[HSE06 on r2SCAN geometries] low-density amorphous InGaZnO4 (4.75 g/cm³), O atom (bonded to 2 Ga and 1 Zn; 2.94 Å from the defect) at interstitial H (charge -1; as H on metal; nearest metals Ga at 1.7 Å, Zn at 1.7 Å, Zn at 3.4 Å, In at 3.6 Å and Zn at 3.6 Å) (remark: such values missed their lab check; a learned potential made the glass; usually not the lowest form at this charge; the sign means little, as η is near 1): C_Q (e²qQ/h) of ¹⁷O = -4.63 MHz